Calculations on a suspended (111)-oriented film, 1.15 nm in thickness, of Al (Fm-3m, #225) (5 atomic layers, with 7.3 F atoms/nm² adsorbed in an ordered layer on the top face) with r²SCAN yield a density of states at the Fermi level (per atom of the conductor) of 0.409 states/(eV atom).
With r2SCAN on r2SCAN+rVV10 geometries, we obtain for a Cl atom (bonded to Hf; one of 4 alike) of intact adsorbed HfCl4 on a-Si3N4 surface at coverages of 4.3 nm⁻² for NH2 and 4.3 nm⁻² for NH (coverage 0.86 per nm²) (remark: one small patch, and a learned potential made the glass; the surface is metastable, as it has a lower form) a Bader charge of Cl (ground state) of -0.68 e, a Bader charge of Cl (with the core hole, counting its charge) of 0.03 e, an adsorbate's gain of Bader electrons with the core hole (which overstates the charge transfer) of 0.15 and a range of the initial-state Cl 2p3/2 shifts over the like atoms (highest less lowest) of 0.18 eV.